Simulation summary

Co2Ga2Sn (P-3m1), (0001) surface, 9.7 Å film by hybrid DFT (HSE06) (remark: doubtful: it includes the strain energy of another functional's geometry) => surface energy 1.58 J m-2
Hf2ZrNbN4 (I-4m2), (100) surface, 9.0 Å film by DFT (r2SCAN) => surface energy 1.58 J m-2
Sc4Ag2ZnGa (No. 166), (11-20) slab, d_slab = 7.1 Å by DFT (r2SCAN) => surface energy 1.33 J m-2
Au7Ag5 (No. 12), (010) slab, d_slab = 4.3 Å by PET-OMAD-S (machine-learned potential) => surface energy 1.29 J m-2
BaSi2 (No. 191), (10-11) slab, d_slab = 14.5 Å by MACE-MPA-0 (machine-learned potential) => surface energy 0.39 J m-2
Sc6BiSe3 (No. 11), (100) slab, d_slab = 10.0 Å by HSE12s (remark: doubtful: it includes the strain energy of another functional's geometry) => surface energy 0.91 J m-2
VAgAl2 (P4/mmm), (110) surface, 9.7 Å film by PET-OMat-S (machine-learned potential) => surface energy 1.42 J m-2
MgCd4SeTe4 (Cm), (010) surface, 9.1 Å film by PET-MAD-S 1.6 (machine-learned potential) => surface energy 0.31 J m-2
AgZn4 (No. 139), (001) slab, d_slab = 9.6 Å by DFT (r2SCAN) => surface energy 1.17 J m-2
AuAgSn2 (No. 11), (001) slab, d_slab = 14.1 Å by hybrid DFT (HSE06) (remark: doubtful: it includes the strain energy of another functional's geometry) => surface energy 0.41 J m-2
WPt2Ni2 (C2/m), (001) surface, 8.6 Å film by DFT (r2SCAN) => surface energy 2.55 J m-2
Ti2N (No. 162), (10-10) slab, d_slab = 11.8 Å by hybrid DFT (HSE06) (remark: doubtful: it includes the strain energy of another functional's geometry) => surface energy 2.36 J m-2
Sc3FeIn3Ge2 (No. 189), (10-10) slab, d_slab = 6.1 Å by DFT-PBEsol => surface energy 1.17 J m-2
Mg2Cd3SSe4 (No. 160), (11-20) slab, d_slab = 8.4 Å by LAK (remark: doubtful: it includes the strain energy of another functional's geometry) => surface energy 0.45 J m-2
BaCrO4 (No. 141), (110) slab, d_slab = 8.3 Å by DFT (r2SCAN) => surface energy 0.39 J m-2
RhCu3 (No. 139), (100) slab, d_slab = 7.3 Å by DFT-PBEsol => surface energy 2.07 J m-2